With GGA-PBEsol, we obtain for monoclinic RuCo6 [C2/m] (-0.5% (100) biaxial strain) a volume of 11 Å³/atom.
Calculations on tetragonal PdCoAu6 [I4/mmm] with EAM (force field) yield an elastic constant C44 of 52.66 GPa, a Poisson's ratio (Hill average) of 0.406, a longitudinal speed of sound in a polycrystal of 3.562 km/s, a transverse speed of sound in a polycrystal of 1.419 km/s and an elastic Debye temperature of 190.1 K.